Calculated properties

formula, symmetry, functional, formation energy from the elements [eV/atom]
Ir2W, C2/m, r2SCAN, -0.23
SrTl2Se2O8, R-3m, r2SCAN, -1.35
AuLa2LiO2S2, P-4m2, PBEsol, -2.27
CuIr3N, Pm-3m, LDA, 0.55